Computed values

| Crystal | Space group | Theory | Remark | Mixing energy relative to AlP and AlAs in the F-43m structure [meV atom⁻¹] |
|---|---|---|---|---|
| ordered AlAs0.25P0.75 | No. 215 | B3LYP | doubtful: it includes the strain energy of another functional's geometry | 7.405 |
| ordered AlAs0.5P0.5 | No. 115 | PBEsol0 | doubtful: it includes the strain energy of another functional's geometry | 8.374 |